DFT results

Pr(HCO2)3 (space group R3m) by r2SCAN (remark: signs depend on the cell's orientation) → ionic contribution to the clamped EO tensor element r22 -1.59 pm/V, ionic contribution to the clamped EO tensor element r51 -1.90 pm/V, ionic contribution to the clamped EO tensor element r33 0.82 pm/V, ionic contribution to the clamped EO tensor element r13 -0.75 pm/V
Sn2IF3 (space group C2221) by r2SCAN (remark: signs depend on the cell's orientation) → ionic contribution to the clamped EO tensor element r41 -2.89 pm/V, ionic contribution to the clamped EO tensor element r52 -0.80 pm/V, ionic contribution to the clamped EO tensor element r63 0.09 pm/V
Ag2MgSnS4 (space group P-42m) by r2SCAN (remark: signs depend on the cell's orientation) → ionic contribution to the clamped EO tensor element r41 1.87 pm/V, ionic contribution to the clamped EO tensor element r63 0.68 pm/V
MgS (space group R3m) by r2SCAN (remark: signs depend on the cell's orientation) → ionic contribution to the clamped EO tensor element r33 1.29 pm/V, ionic contribution to the clamped EO tensor element r13 -0.49 pm/V, ionic contribution to the clamped EO tensor element r51 -0.42 pm/V, ionic contribution to the clamped EO tensor element r22 0.12 pm/V
CsNa3P4O12·4H2O (space group Imm2) by r2SCAN (remark: signs depend on the cell's orientation) → ionic contribution to the clamped EO tensor element r13 -1.10 pm/V, ionic contribution to the clamped EO tensor element r42 0.79 pm/V, ionic contribution to the clamped EO tensor element r51 -0.42 pm/V, ionic contribution to the clamped EO tensor element r23 0.30 pm/V, ionic contribution to the clamped EO tensor element r33 -0.42 pm/V
Cu2MgSiTe3S (space group Cm) by r2SCAN and r2SCAN+rVV10 (remark: signs depend on the cell's orientation) → ionic contribution to the clamped EO tensor element r42 -0.59 pm/V, ionic contribution to the clamped EO tensor element r23 0.14 pm/V, ionic contribution to the clamped EO tensor element r51 0.02 pm/V, ionic contribution to the clamped EO tensor element r13 -0.46 pm/V, ionic contribution to the clamped EO tensor element r33 -0.22 pm/V, ionic contribution to the clamped EO tensor element r53 0.44 pm/V
BiGeF5 (space group P1) by r2SCAN (remark: signs depend on the cell's orientation) → ionic contribution to the clamped EO tensor element r62 -6.76 pm/V, ionic contribution to the clamped EO tensor element r33 4.00 pm/V, ionic contribution to the clamped EO tensor element r21 -4.44 pm/V, ionic contribution to the clamped EO tensor element r53 -3.49 pm/V, ionic contribution to the clamped EO tensor element r11 -4.14 pm/V, ionic contribution to the clamped EO tensor element r31 -1.84 pm/V
wurtzite BeSe (space group P63mc) by r2SCAN (remark: signs depend on the cell's orientation) → ionic contribution to the clamped EO tensor element r33 1.14 pm/V, ionic contribution to the clamped EO tensor element r13 -0.42 pm/V, ionic contribution to the clamped EO tensor element r51 -0.36 pm/V
Cd2ZnSe3 (space group Imm2) by r2SCAN and r2SCAN+rVV10 (remark: signs depend on the cell's orientation) → ionic contribution to the clamped EO tensor element r42 0.54 pm/V, ionic contribution to the clamped EO tensor element r23 0.49 pm/V, ionic contribution to the clamped EO tensor element r51 -0.73 pm/V, ionic contribution to the clamped EO tensor element r13 -0.45 pm/V, ionic contribution to the clamped EO tensor element r33 0.06 pm/V
ordered Sr0.5Ca0.5P (space group P-62m) by r2SCAN and r2SCAN+rVV10 (remark: signs depend on the cell's orientation) → ionic contribution to the clamped EO tensor element r11 0.19 pm/V
CaTiTeO6 (space group P312) by r2SCAN (remark: signs depend on the cell's orientation) → ionic contribution to the clamped EO tensor element r22 -3.31 pm/V, ionic contribution to the clamped EO tensor element r41 0.83 pm/V
BiSiF7 (space group P21) by r2SCAN (remark: signs depend on the cell's orientation) → ionic contribution to the clamped EO tensor element r22 -2.15 pm/V, ionic contribution to the clamped EO tensor element r12 -1.46 pm/V, ionic contribution to the clamped EO tensor element r61 -0.87 pm/V, ionic contribution to the clamped EO tensor element r43 -0.97 pm/V, ionic contribution to the clamped EO tensor element r32 -0.48 pm/V, ionic contribution to the clamped EO tensor element r63 -0.26 pm/V
AgScCr2O8 (space group I-4m2) by r2SCAN (remark: signs depend on the cell's orientation) → ionic contribution to the clamped EO tensor element r13 7.30 pm/V, ionic contribution to the clamped EO tensor element r51 1.72 pm/V
β-AgI by r2SCAN and r2SCAN+rVV10 (remark: signs depend on the cell's orientation) → ionic contribution to the clamped EO tensor element r33 -3.41 pm/V, ionic contribution to the clamped EO tensor element r13 1.84 pm/V, ionic contribution to the clamped EO tensor element r51 1.64 pm/V
Ga3AsS3 (space group Cm) by r2SCAN (remark: signs depend on the cell's orientation) → ionic contribution to the clamped EO tensor element r11 0.28 pm/V, ionic contribution to the clamped EO tensor element r42 0.40 pm/V, ionic contribution to the clamped EO tensor element r33 -0.30 pm/V, ionic contribution to the clamped EO tensor element r51 -0.04 pm/V, ionic contribution to the clamped EO tensor element r31 -0.09 pm/V, ionic contribution to the clamped EO tensor element r23 -0.15 pm/V
MgBeTe2 (space group Pmn21) by r2SCAN and r2SCAN+rVV10 (remark: signs depend on the cell's orientation) → ionic contribution to the clamped EO tensor element r23 0.34 pm/V, ionic contribution to the clamped EO tensor element r42 0.58 pm/V, ionic contribution to the clamped EO tensor element r33 -0.38 pm/V, ionic contribution to the clamped EO tensor element r13 -0.86 pm/V, ionic contribution to the clamped EO tensor element r51 -0.86 pm/V